Simulation summary

## P_Ni defect at the Σ9 (221)[1-10] symmetric tilt GB in CsCl-type NiAl, with 1.35 solute atoms per square nanometre
PBEsol + Landauer transport results
remark: the same calculation in r2SCAN missed its lab check on pure metals' clean boundaries; a lower structure may exist; may not be converged
excess specific resistance relative to the clean boundary: -0.030 fΩ m²
AR: 1.03 fΩ m²
mean reflection coefficient for electrons: 52.3 %
G/A (Landauer): 0.5075 ×10¹⁵ S/m²

## Ru(0001) with one hcp-bound O atom per four top-layer Ru atoms (2×2 periodicity), C atom (bonded to 2 O) of intact adsorbed CO2, surface coverage 0.99 nm⁻²
r2SCAN+rVV10 results
minimum C–O bond length: 1.15 Å
maximum C–O bond length: 1.17 Å
height above the topmost non-hydrogen atom of the adsorbate-free surface: 1.8 Å